Computed values

Calculations on the (130) face of LaSc<sub>3</sub>O<sub>5</sub> (lanthanum scandium oxide) (space group Cmcm) with r²SCAN yield a work function of 2.46 eV.